HISS run on N_O in a-InGaZnO4 (cooling rate 3 K/ps) (remark: a learned potential made the glass; not checked against measurements, and a related check on crystals missed) finished: standard deviation of the (+1/-1) charge transition level over sites = 0.22 eV, site-to-site spread (1σ) in the (+1/-1) defect level position above Ev = 0.22 eV
r2SCAN+rVV10//rev-vdW-DF2 run on Rh(cod)Cp adsorbed on Rh(111) precovered with 5.7 NH per nm², 1.57 nm² cell, cod: 1,5-cyclooctadiene (remark: the same calculation in rev-vdW-DF2 missed its lab check on clean surfaces; the slab's lower magnetic state isn't used; it binds differently on the clean surface) finished: change in adsorbate binding energy from the clean surface (positive = weakened, negative = strengthened) = 0.65 eV
HSE06+D3(BJ)//r2SCAN+rVV10 run on clean m-HfO2(-111) surface with an adsorbed Rh_2 cluster, lowest-energy structure found, unreacted with the surface (remark: the same calculation in r2SCAN+rVV10 missed its lab check; rests on an intact structure that is metastable against reacting with the surface) finished: average adatom–adatom binding energy per atom of the cluster, isolated-adatom reference (positive = attractive) = 0.60 eV, ΔE for detaching one adatom to infinite separation on the surface = 1.21 eV
PBE0-D3(BJ)//ωB97X-D3(BJ) run on NH2⁻ + Y DEA channel of gaseous Y(NH2) (remark: not checked against measurements; an atom's spin-orbit lowering may be too small) finished: 0 K thermochemical threshold energy = 3.60 eV